Q: What does r2SCAN give for Ta$_2$Cu$_2$Be$_{15}$ in #166?
A: The density is 5.97 g/cm³, the energy relative to the most stable decomposition products is 4 meV atom⁻¹, the cohesion energy is 4.45 eV/atom and the density of states at the Fermi energy is 0.20 per eV per atom.

Task: estimate the HSE06+D3 result for Cd5SeS4 in R3m.
Answer: calculated energy band gap 1.77 eV

Q: What does r2SCAN give for the (170) surface of MnAlB in #63?
A: The specific surface energy is 1.51 J/m².

Task: estimate the r2SCAN result for FeGaSi in #70.
Answer: magnetic moment 0.47 μB per atom